Calculated properties

LDA gives an SnS-type monolayer of PbSnSeTe (Sn and Te above, Pb and Se below) (relaxed from a polar start) (remark: not checked against measurements; it has no polar well) a VBM relative to the vacuum level above of -4.299 eV and an energy of the conduction band bottom with the top-side vacuum level set to zero of -3.793 eV.
ωB97X-D3(BJ) predicts that the insertion reaction SiH2Cl2 + GeH2 → GeH2ClSiH2Cl in the gas phase has a Si···Cl separation in the product after cleavage of this bond of 3.57 Å, a Mayer bond index for the cleaved Si-Cl bond in the product of 0.04, a length of the newly formed Si–Ge bond in the product of 2.36 Å, a Mayer bond order between the newly bonded Si and Ge atoms in the product of 0.93, a length of the newly formed Ge–Cl bond in the product of 2.16 Å and a Mayer bond order between the newly bonded Ge and Cl atoms in the product of 0.98.
optB88-vdW//rev-vdW-DF2 gives the dissociation of adsorbed CH3CH2I to adsorbed CH3CHI and H on Ir(111) with 3.1 preadsorbed acetylacetonate ligands per nm² (1.61 nm² cell, acac: acetylacetonate) (remark: the same calculation in rev-vdW-DF2 missed its lab check on clean surfaces' barriers; the layer has a lower arrangement that the search missed; the layer rearranges into a higher form than its reference, and a lower one may exist; the search may have missed a lower arrangement of the layer) an activation barrier relative to the adsorbed reactant of 2.19 eV and a transition-state energy relative to the gas-phase reactant of 1.68 eV.
PBE0-D3(BJ)/SMD//B3LYP-D4 gives the aqueous cleavage of the Ge-O bond of Ge(OH)3-OGe(OH)3 (a cluster model of GeO2) by H3PO4 (no further explicit waters, etchant at 1 mol/L, associative path) (remark: this method missed its lab check) a Gibbs free energy of the reactant complex relative to the separated reactants at 25 °C of -16.9 kJ mol⁻¹, a first transition-state free energy with respect to infinitely separated reactants (germanium–oxygen bond formation and hydrogen transfer, 25 °C) of 24.7 kJ mol⁻¹, a free energy of the adduct intermediate relative to the isolated reactants at 25 °C of 21.7 kJ mol⁻¹, a Gibbs free energy of TS2 (Ge–O bond cleavage) relative to the separated reactants at 25 °C of 22.4 kJ mol⁻¹ and a product-complex free energy at 25 °C, referenced to the free reactants of -5.6 kJ mol⁻¹.
ωB97M-V//r2SCAN+rVV10 predicts that C2H4 adsorbed on hydroxylated monoclinic HfO2(-111), with 2.3 terminal OH, 2.3 bridging OH and 2.3 H2O per nm² (coverage 0.76 per nm², intact) (remark: not checked against measurements) has an adsorbate binding energy Eb (more negative = stronger binding) of -0.47 eV.
r2SCAN gives Hf at the Cu/SiO2 coincidence phase boundary, (111) plane of Cu against the O-terminated (0001) plane of α-quartz SiO2 (substitution at the most compressed Cu site, coverage one solute per 0.66 nm², 4 and 1 surface cells matched, relative rotation 0°, SiO2 strained 2.8% and 2.8%) (remark: not checked against measurements; an idealized interface, with no sites tried inside the SiO2; may depend strongly on the coverage) an energy of the segregated solute minus that of the solute on a substitutional site in bulk Cu of -0.12 eV.
r2SCAN+rVV10 predicts that initially bare rutile SnO2(110), after replacing 7.0 O per nm² by S (1.29 nm² slab cell) (remark: sensitive to the slab's thickness) has a valence-band maximum (VBM) of the upper half-slab on the absolute vacuum scale of -6.32 eV and a lowest unoccupied eigenvalue of the upper half of the slab, aligned to the vacuum level of -5.10 eV.
HSE06 gives Sr_Hf in ordered Hf0.5Zr0.5O2 in Pc, no. 7 (total magnetization (μB): 0 for q = 0, 1 for q = -1) (remark: a lower electronic state was found; one charge is never the lowest (negative U); the host also self-traps holes; such barriers missed their lab check, and real ones can be far lower) a classical barrier to hole trapping by the defect in charge state -1, from configuration-coordinate curves of 0.27 eV.
LAK on r2SCAN geometries gives heavily Te-doped Si3Ge (P-4m2) with 1.04% substitution on the Si sublattice (3.8×10²⁰ cm⁻³) (ordered (non-random) alloy, ordered array of neutral dopants, site adjacent to 2 Si and 2 Ge atoms, undoped-host r2SCAN cell, site point group C2v, SOC off) (remark: not checked against measurements; another form is close in energy, and other methods may prefer it; its carriers are neither clearly free nor bound) an impurity scattering potential for electrons (rms matrix element times cell volume) at q = 0.57 Å⁻¹ and 0.21 eV from the conduction band edge of 23 eV Å³.
DD-PBE0 on HSE06 geometries predicts that B_C-C_i in diamond (carbon) (charge 0, spin 1/2, about Cs symmetry, nucleus: C with 4 C at 1.35 to 1.54 Å, 1.35 Å from the atom with the most spin) has an A_iso(¹³C) of -22.7 MHz, a b(¹³C) (where A∥ = a + 2b) of 2.04 MHz and a Voronoi spin population of the atom of 0.002 electrons.
PBEsol predicts that a supported Zn_6 cluster on 1L PtSe2 (1T polytype) (putative global minimum, unreacted with the surface) (remark: the same calculation in r2SCAN+rVV10 missed its lab check; a larger cell may hold a lower, longer shape; the flat form isn't level) has a binding energy per atom relative to isolated adatoms (positive = bound) of 0.34 eV, a ΔE for detaching one adatom to infinite separation on the surface of 0.45 eV, a ΔE per atom relative to bulk metal of 0.87 eV, a cohesive energy per atom of the adsorbed cluster, including its bonding to the surface, vs. free atoms (positive = bound) of 0.71 eV, a fragmentation energy, N → 4 + 2 atoms, both fragments adsorbed of 0.82 eV and a fragmentation energy, N → 3 + 3 atoms, both fragments adsorbed of 1.00 eV.
B2GP-PLYP-D3(BJ)//ωB97X-D3(BJ) predicts that the gas-phase dissociation Se(NEtMe)2 → Se(NEtMe) + NEtMe (remark: not checked against measurements) has a bond dissociation energy at 0 K of 1.74 eV.
ωB97X-D3(BJ) predicts that the product complex of the gas-phase reaction Al(CH3CH(CH3)O)(CH3)2 + Si(OH)3(Si(OH)3) → Al(CH3CH(CH3)O)(Si(OH)3)(CH3) + Si(OH)3(CH3) (singlet; second reactant: a molecular model of an oxygen vacancy, which is an Si-Si bond; surface modeled: silica) has an entropy change from the isolated reactants at 298 K and 1 bar of -233.6 J/(mol K), a r_Al–O (extra reactant–reactant bond) of 1.93 Å, a MBO of the extra Al–O bond between the two reactants of 0.58 and a Hirshfeld charge of the first reactant fragment of -0.10 e.
LAK on r2SCAN geometries predicts that a Ga atom (bonded to 4 O at 1.80 to 1.90 Å) in amorphous ternary oxide containing gallium and zinc in a mole ratio of 1 to 5 (pristine structure from quench run 6) (remark: such values missed their lab check; a learned potential made the glass) has a quadrupole interaction constant C_Q of the ⁷¹Ga nucleus of 18.4 MHz.
HSE06 predicts that C_O in bixbyite indium oxide (charge +3, spin 1/2, about C1 symmetry, nucleus: In with 5 O at 2.09 to 2.18 Å, 4.19 Å from the atom with the most spin) (remark: this charge is never the stable one; the isotropic part lacks core polarization) has a ¹¹⁵In isotropic hyperfine constant of 56.4 MHz and an anisotropic ¹¹⁵In hyperfine interaction constant b (A∥ = a + 2b) of 2.03 MHz.
collision-limit rate theory on ωB97M-V//ωB97X-D3(BJ) predicts that the protolytic elimination of HI from TiH3I + H2 to form TiH4 in the gas phase (remark: this method missed its lab check on rates; no saddle was found, and the real rate may be far lower) has a log10 rate constant (upper bound, cm3 molecule-1 s-1, 100 °C, high-P limit) of -33.5, a log10 rate constant (upper bound, cm3 molecule-1 s-1, 200 °C, high-P limit) of -28.4, a log10 rate constant (upper bound, cm3 molecule-1 s-1, 300 °C, high-P limit) of -25.0 and a log10 rate constant (upper bound, cm3 molecule-1 s-1, 400 °C, high-P limit) of -22.6.